Calculated properties

compound, space group, case, method, remark, E_form [eV]
AgZn2InSe4, P1, "neutral Zn vacancy defect (VZn) (site 1 of 2), 32-atom supercell, referenced to the pure elements", PET-OMat-S (machine-learned potential), -, 2.19
ZrPtSe3Te, P3m1, "neutral Zr-on-Pt antisite, 24-atom cell, from the pure elements", optB88-vdW, doubtful: it includes the strain energy of another functional's geometry, -2.00
PbBi2TiO6, R3, "neutral interstitial Li (Li_i), 30-atom supercell, referenced to the pure elements", vdW-DF-C09, doubtful: it includes the strain energy of another functional's geometry, -0.74
Ta5NbN6, Cm, "neutral Ta vacancy (site 3 of 4), 24-atom cell, from the pure elements", GGA-PBEsol, -, 4.65
Pb4SnSe4Te, Cm, "neutral Te-on-Se antisite (TeSe) (site 3 of 4), 30-atom supercell, referenced to the pure elements", GGA-PBEsol, -, 0.45
BC2N, Pmm2, "neutral B-on-C antisite (BC) (next to 2 C and 2 N), 32-atom supercell, referenced to the pure elements", optB88-vdW, doubtful: it includes the strain energy of another functional's geometry, -1.18
ZrTi3O8, C222, "neutral Ti vacancy (site 1 of 2), 36-atom cell, from the pure elements", GGA-PBE, -, 13.39
fluorite-type LaH2, Fm-3m, "neutral La vacancy, 48-atom cell, H-rich", r²SCAN, -, 1.25
4H-Ge, -, "neutral interstitial Li (Li_i), 32-atom supercell, referenced to the pure elements", PET-MAD-S 1.6 (machine-learned potential), -, -0.23
TeSe, C2, "neutral H interstitial, 36-atom cell, Se-rich", PBE+D3, doubtful: it includes the strain energy of another functional's geometry, 0.69
KPd2O3, R-3m, "neutral K vacancy defect (VK), 24-atom supercell, referenced to the pure elements", GGA-PBEsol, -, 2.68
Ga3AlP3As, R3m, "neutral As vacancy defect (VAs), 32-atom supercell, referenced to the pure elements", LDA, doubtful: it includes the strain energy of another functional's geometry, 3.59